## reaction Cu(hfac)2(g) + CH3CH2OH(g) → Cu(s) + 2 Hhfac(g) + CH3CHO(g), Hhfac: hexafluoroacetylacetone (enol), hfac: hexafluoroacetylacetonate
ωB97M(2) with measured sublimation enthalpies results
remark: the same calculation in ωB97M-V missed its lab check
reaction enthalpy at 298 K: -0.01 eV

## reaction WCl6(g) + 3 chd(g) → W(s) + 3 C6H6(g) + 6 HCl(g), chd: 1,3-cyclohexadiene
ωB97M(2) with measured sublimation enthalpies results
remark: the same calculation in ωB97M-V missed its lab check
reaction enthalpy at 298 K: -0.50 eV

## reaction Ru(EtCp)(dmpd)(g) + 29/3 O3(g) → Ru(s) + 14 CO2(g) + 9 H2(g) + H2O(g), dmpd: 2,4-dimethylpentadienyl
ωB97M(2) with measured sublimation enthalpies results
remark: the same calculation in ωB97M-V missed its lab check
reaction enthalpy at 298 K: -77.32 eV

## reaction Mo(PhMe)2(g) + 6 H2(g) → Mo(s) + 7 C2H4(g)
ωB97M(2) with measured sublimation enthalpies results
remark: the same calculation in ωB97M-V missed its lab check
reaction enthalpy at 298 K: 1.71 eV